DFT results

InSbTe₃ in Pnma, orthorhombic, sheet, 3L
functional: r2SCAN+D3(BJ)
hole conductivity effective mass (directional harmonic mean): 0.395 m₀

SiSn in Pnnm, (110) surface, 9.8 Å film, hydrogen-capped
functional: HSE06
ionization energy: 5.08 eV

Cd₃Zn₂Se₂Te₃ in Imm2, orthorhombic
functional: HSE06
volume: 30.1 Å³ per atom

Rh₃Sn(100) surface in I4/mmm, tetragonal, slab thickness = 4.0 Å
functional: SCAN+rVV10
density of states N(E) averaged over approximately E_F ± 0.2 eV: 1.478 states/eV per atom

Ti₄MoC₄(100) surface in I4/m, tetragonal, slab thickness = 10.1 Å
functional: HSE06
density of states N(E) averaged over approximately E_F ± 0.2 eV: 0.325 states/eV per atom

Sr₂AuN(11-20) surface in R3m, rhombohedral, slab thickness = 3.8 Å
functional: r²SCAN
electron affinity χ: 1.71 eV

RhPtGe in F-43m, (110) surface, 8.1 Å film
functional: r2SCAN+SOC
E_vac − E_F: 4.92 eV

Sr₅N₂SeS in Cm, monoclinic
functional: GLLB-SC
CBM effective mass: 0.34 m₀